Computed values

transition-state theory on HSE06-D3(BJ)//r²SCAN+rVV10 predicts that the reaction [C6H6N]* + MoCl5 → Cl* + [C6H6N]MoCl4 at a full inhibitor layer of aniline (bound by aniline + OH* → C6H6N* + H2O; 2.7 per nm²) on a-TiO₂ (4.1 OH/nm²) (10 Pa gas pressure, 1.46 nm² cell) (remark: not checked against measurements; from a constrained structure, not a true saddle; in the adsorbed product the ligand only bridges to the surface; one patch of a glass that a learned potential made; the products lie above the transition state; with estimated vibrations) has a log10 of the reverse rate constant in s⁻¹ (400 °C) of 11.6.
PBE0-D3(BJ)//ωB97X-D3(BJ) gives the gas-phase dissociation LaH(OMe)2 → La(OMe)2 + H (remark: not checked against measurements) a bond dissociation energy at 0 K of 2.64 eV.
a collision-limit estimate on ωB97M(2)//PBE0-D3(BJ) gives the gas-phase reaction ZrCl3(StBu) → ZrCl3 + StBu (remark: not checked against measurements) a log10 of an upper bound on the high-pressure rate constant in s⁻¹ (200 °C) of -19.9, a log10 of an upper bound on the high-pressure rate constant in s⁻¹ (300 °C) of -13.1 and a log10 of an upper bound on the high-pressure rate constant in s⁻¹ (400 °C) of -8.3.
r²SCAN gives an In atom (bonded to 6 O at 2.09 to 2.52 Å) in a-In-Zn-O (cation ratio In:Zn = 1:2) (sample 1, generated by quenching, no defect introduced) (remark: such values missed their lab check, which had only other elements; a learned potential made the glass) a quadrupole coupling C_Q of ¹¹⁵In of 313 MHz and a field-gradient asymmetry η of 0.44.
HSE06 predicts that interstitial Al in C in Fd-3m has a distance from the Al atom to its nearest neighbour, C (charge +3) of 1.72 Å, a distance from the Al atom to its nearest neighbour, C (charge +2) of 1.70 Å, a distance from the Al atom to its nearest neighbour, C (charge +1) of 1.73 Å, a distance from the Al atom to its nearest neighbour, C (charge 0) of 1.82 Å, a distance from the Al atom to its nearest neighbour, C (charge -1) of 1.76 Å and a distance from the Al atom to its nearest neighbour, C (charge -2) of 1.78 Å.
PBE0-D4//rev-vdW-DF2 predicts that solid Ti(C18H24N2)(NMe2)2 (C18H24N2 has SMILES CC1(C)CC(C)(C)CC(c2ccc[n-]2)(c2ccc[n-]2)C1) (molecular crystal, space group P21/c, 4 formula units per primitive cell) (remark: the same calculation in rev-vdW-DF2 missed its lab check on differences between like compounds) has a static sublimation energy (no vibrations) of 125.5 kJ/mol, a sublimation enthalpy at 298 K (estimated as the static energy minus 2RT) of 120.5 kJ/mol and a D4 dispersion part of the static sublimation energy of 136.7 kJ/mol.
rev-vdW-DF2 predicts that the reaction Ru(C2H5)Cp(CO)2* → RuCp(CO)2* + C2H5* on Ru(0001) precovered with 10.1 H per nm² (periodic surface cell of 1.59 square nanometres) (remark: the search may have missed a lower arrangement of the layer) has a Ru-C distance in the transition state (breaking bond) of 2.61 Å, a magnitude of the transition state's imaginary frequency (rigid slab) of 322 cm-1, a net Bader charge on the adsorbate in the transition state of -0.73 e and a zero-point correction to the forward barrier of -0.10 eV.
optB88-vdW//rev-vdW-DF2 gives Mo(NH)(PF₃)(ad) → MoN(PF₃)(ad) + H(ad) on β-Mo₂N(001) (Mo/N-terminated) (remark: the same calculation in rev-vdW-DF2 missed its lab check; the barrier may be far too high, as the path may not begin at the reactant's lowest pose) an activation barrier from the adsorbed reactant of 1.43 eV.
r²SCAN predicts that polar orthorhombic (Pca21) HfO2 with Ti on 6.25% of the cation sites (clamped to the polar phase's (111) plane at 0% biaxial strain, in its own lowest orientation, one quasi-random Hf30Ti2O64 cell) (remark: not checked against measurements) has an energy relative to the polar Pca21 film of 0.0 meV per formula unit.
PBEsol (partly with r²SCAN force constants) + T-matrix and Boltzmann transport predicts that Cr on Al's site in α-Al2O3 in R-3c (neutral, 3 unpaired electrons, 1e20 defects/cm³) (remark: the same calculation in r2SCAN missed its lab check; leaves out scattering by the defect's spin or reorientation) has a lattice thermal conductivity at 300 K (perpendicular to c) of 34.2 W/(m K) and a lattice thermal conductivity at 300 K (along c) of 34.7 W/(m K).
harmonic transition-state theory on RPBE//rev-vdW-DF2 predicts that HCOOH* → COOH* + H* on Mo(110) already carrying 5.3 × 10¹⁴ Cl adatoms/cm² (periodic surface cell of 1.12 square nanometres) (remark: the barrier may be too high, as the path starts above the reactants' lowest state; the layer rearranges into a higher form than its reference, and a lower one may exist; any barrier to entering the layer is left out) has a log10 of the reaction probability per collision from the gas (300 °C, if the layer doesn't block it) of -6.8.
rev-vdW-DF2 gives the reaction HCl* → Cl* + H* on Al/Ni-terminated NiAl(110) (remark: not checked against measurements) a reaction energy (each species adsorbed separately) of -1.12 eV.
RPBE//r²SCAN+rVV10 gives the etch step (*Si)SiF3 + HF(g) → *SiH + SiF4(g) (HF breaking the last Si-Si back bond; once the site has reacted with 2 HF) on Si(100)-(2×1) surface with every surface dimer terminated by one H per atom (in-plane supercell area: 1.18 nm2) (remark: r2SCAN+rVV10 missed its lab check on barriers) an activation barrier (from the adsorbed state) of 1.54 eV, a transition-state energy (relative to the separated reactants) of 1.61 eV, a reverse barrier (from the adsorbed products) of 3.20 eV and an overall barrier (largest rise from any state to a later one, desorption included) of 1.61 eV.
CCSD(T)//ωB97X-D3(BJ) gives the gas-phase dissociation CF3CF=CHF → CHF=CF + CF3 (parent molecule: (Z)-1,2,3,3,3-pentafluoropropene) (remark: not checked against measurements) a bond dissociation energy at 0 K of 4.72 eV.
GGA-PBEsol predicts that the band of the antisymmetric Ti-O stretch of O bonded to three Ti (22 modes per cell) on TiN(111), with a full layer of O in the places of the next N (slab model with a cell area of 0.9 nm²) (remark: an idealized termination) has a mean length of the stretching bonds of 1.959 Å.
transition-state theory on rev-vdW-DF2//r²SCAN+rVV10 gives the reaction toluidine → C7H8N* + H* (by C-H scission; toluidine = p-toluidine) on pristine W(110) (10 Pa gas pressure, 1.13 nm² cell) (remark: this method missed its lab check on sticking probabilities) a Arrhenius activation energy of the reaction from the adsorbed state (250 °C) of 0.51 eV, a log10 of the rate constant of the reaction from the adsorbed state in s⁻¹ (250 °C) of 7.8, a log10 of the reverse rate constant in s⁻¹ (250 °C) of 1.5 and a log10 of the reaction probability per collision (250 °C) of 0.0.